- β-gallia (space group #12), Fe substitutional on Ga, octahedral Ga site, charge +1, 2 unpaired electrons, no free-carrier scattering, 1e20 defects/cm³, averaged over directions: PBEsol (partly with r²SCAN force constants) + T-matrix and Boltzmann transport (remark: the same calculation in r2SCAN missed its lab check on dopants that give free carriers; the defect's scattering is probably a little low; leaves out scattering by the defect's spin or reorientation; the change in the bonds probably reaches beyond the atoms calculated; sensitive to a small gap between the defect's levels) lattice thermal conductivity (LTC) at T = 200 K 26.1 W/(m·K), lattice thermal conductivity (LTC) at T = 400 K 11.7 W/(m·K), lattice thermal conductivity (LTC) at T = 600 K 7.63 W/(m·K)